MnTi$_{3}$Sn$_{2}$(PO$_{4}$)$_{6}$ (R3)
functional: r2SCAN+U shifted to the HSE06 gap
refractive index at long wavelengths: 1.87
electronic permittivity: 3.49
refractive index at 589 nm: 1.92
birefringence at long wavelengths: 0.026
birefringence at 589 nm: 0.030
Abbe number: 18

Sr$_{4}$Ti$_{3}$TaO$_{12}$ (Im$\bar{3}$m)
functional: r2SCAN+U
magnetisation: 0.045 T
spin polarisation at Fermi level: 60 %